DFT results

Within harmonic transition-state theory on rev-vdW-DF2, the reaction Co(iPr-dad)* → Co(CH3CH(CH3)NCHCNCH(CH3)CH3)* + H* on Si-terminated CoSi2(111) (iPr-dad: 1,4-diisopropyl-1,4-diazabutadiene) (remark: this method missed its lab check on barriers; the barrier may be too low, as DFT didn't follow the whole path) is found to have a log10 of the forward rate constant in s⁻¹ at 200 °C of 4.3, a log10 of the forward rate constant in s⁻¹ at 300 °C of 5.9, a log10 of the forward rate constant in s⁻¹ at 400 °C of 7.0 and a log10 of the reverse reaction rate per site in s⁻¹ at unit coverages and 300 °C of 1.9.

the dissociation of adsorbed CCHCH<sub>2</sub>CH(O)CHC into adsorbed CCHCH(O)CH<sub>2</sub>CC and H on W(110) was studied in rev-vdW-DF2, where its C-H bond length in the transition state (breaking bond) equals 1.53 angstrom, its imaginary frequency of the transition state (magnitude, rigid slab) equals 1004 cm⁻¹, its net QTAIM charge on the adsorbate in the transition state equals -2.79 e and its ZPE correction to the forward barrier equals -0.14 eV.

the decomposition of Al(CH<sub>3</sub>CH(CH<sub>2</sub>)CH<sub>3</sub>)2Cl* to Al(CH<sub>3</sub>CH(CH<sub>2</sub>)CH<sub>3</sub>)Cl* and CH<sub>3</sub>CH(CH<sub>2</sub>)CH<sub>3</sub>* on the Al/Sc-terminated (111) surface of Al<sub>3</sub>Sc was studied in harmonic transition-state theory on rev-vdW-DF2 (remark: this method missed its lab check on barriers), where its log10 of the forward rate constant in s⁻¹ at 200 °C equals 6.3, its log10 of the forward rate constant in s⁻¹ at 300 °C equals 7.4, its log10 of the forward rate constant in s⁻¹ at 400 °C equals 8.2, its log10 of the reverse reaction rate per site in s⁻¹ at unit coverages and 300 °C equals 6.7 and its log10 of the reactive sticking coefficient at 300 °C equals 0.0.

Within DFT-LDA, Ti-substituted ZrO<sub>2</sub> (monoclinic, P21/c) with a Ti cation fraction of 6.25% (clamped to the polar phase's (001) plane at -2% biaxial strain, in its own lowest orientation, one quasi-random Zr30Ti2O64 cell) (remark: not checked against measurements) is found to have an ε<sub>r</sub>^S (static, mean) of 19.6, a static ε^S<sub>33</sub> in the film frame, long axis along the normal and twofold axis in the plane of 16.2, a ⟨ε<sub>∞</sub>⟩ of 5.47, a lowest principal low-frequency permittivity at constant strain, electronic plus ionic of 16.0, an intermediate principal clamped static permittivity ε^S of 20.7 and a largest principal static dielectric constant at fixed strain of 22.1.

the reaction of [Ge(OH)<sub>5</sub>]⁻ with C<sub>3</sub>H<sub>4</sub>O<sub>4</sub> in water to give [Ge(C<sub>3</sub>H<sub>2</sub>O<sub>4</sub>)(OH)<sub>3</sub>(H<sub>2</sub>O)]⁻ and H<sub>2</sub>O (ligand, in any protonation state: malonate) was studied in ωB97M-V/SMD//B3LYP-D4 with 12 explicit outer waters plus a DLPNO-CCSD(T) correction found without them (remark: not checked against measurements, and ωB97M-V/SMD's mean absolute error on binding constants is 1.8 log units), where its log K value for the reaction at 25 °C equals 4.6.

Within transition-state theory on r2SCAN+rVV10, the reaction HfI4 → HfI4* (between the inhibitors) at a full inhibitor layer of acetylacetone (enol) (bound by Hacac → C5H7O2* + ½ H2; 2.7 per nm²) on clean Cu(111) (1.48 nm² cell, gas at 10 Pa) (remark: not checked against measurements; from a constrained structure, not a true saddle; the inhibitors move aside, over an unknown barrier; the top may be a constrained point on the way into the layer; with estimated vibrations) is found to have a lg(A/s⁻¹) for the forward reaction of the adsorbed reactant, T = 250 °C of 12.1 and a log10 k<sub>fwd</sub> (k<sub>fwd</sub> in s⁻¹, adsorbed reactant) at 250 °C of 10.0.

Within rev-vdW-DF2, NH2 adsorbed on Ru(10-11) (remark: this method missed its lab check) is found to have a formation energy (reference species: NH<sub>3</sub>(g), H<sub>2</sub>(g)) of -1.01 eV.

A Zn atom (bonded to 4 O at 1.94 to 2.08 Å) in amorphous InGaZnO<sub>4</sub> (a-InGaZnO<sub>4</sub>) (defect-free, quenched sample 3) was studied in HSE06 on r2SCAN geometries (remark: such values missed their lab check; a learned potential made the glass), where its ⁶⁷Zn quadrupole coupling constant (C_Q) equals 15.1 MHz.

The Frank partial at the edge of an interstitial-type faulted loop in BP (boron phosphide) (F-43m, No. 216) (Burgers vector 1/3⟨111⟩, line along ⟨110⟩, fault plane (111), core structure: 5/7 ring, with every atom fourfold, dipole array with cores 16 Å apart) was studied in r2SCAN meta-GGA (remark: not checked against measurements; the cell has little or no gap, so it may not be converged), where its minimum bond angle at the P core equals 83 deg and its maximum bond angle at the P core equals 141 deg.

interstitial hydrogen near the interface between amorphous HfO<sub>2</sub> and the underlying amorphous Al<sub>2</sub>O<sub>3</sub> (1.9 Å into the amorphous Al2O3 from interface 2, bonded to 1 O at charge +1, bonded to 2 Hf at charge -1) was studied in TASK (remark: one site in one model; a metastable level in HSE06; the H stays a proton, with its electrons on the stack's own atoms; its depth differs with its charge; the same calculation in HSE06 missed its lab check), where its thermodynamic charge-state transition energy (0/-1) measured from the valence band top of amorphous HfO<sub>2</sub> equals 1.85 eV.

Within rev-vdW-DF2, a bilayer of H-WSTe (S-W-Te from the bottom) on WSe2 midway between AbA BcB and AbA CaC stacking (sites lettered from the bottom, anions in capitals, strained to a common lattice) (remark: not checked against measurements) is found to have a potential step (top vacuum minus bottom vacuum) of 1341.0 mV.

the reaction Rh(C2H4)2(acac)(g) + 7 HCOOH(g) → Rh(s) + 16 CO(g) + 29/2 H2(g) (acac: acetylacetonate) was studied in RPBE//rev-vdW-DF2 (remark: this method missed its lab check, putting depositions too far uphill), where its ZPE-uncorrected reaction energy (electronic energies only) equals 17.27 eV, its Gibbs free energy of reaction at 200 °C and 1 bar partial pressure of each gas equals -1.20 eV, its Gibbs free energy of reaction at 300 °C and 1 bar partial pressure of each gas equals -4.28 eV and its Gibbs free energy of reaction at 400 °C and 1 bar partial pressure of each gas equals -7.37 eV.